First-principles data

TM predicts that PtCu2 in No. 164 has a calculated band gap of 0.00 eV.

DFT-PBEsol predicts that MnCoRh2Al4 in I4mm has a calculated band gap of 0.00 eV.

HISS+SOC predicts that Ba4SnP in No. 123 has a calculated band gap of 0.00 eV.

DFT-r2SCAN gives Ir3CuAl4 in No. 123 a calculated band gap of 0.00 eV.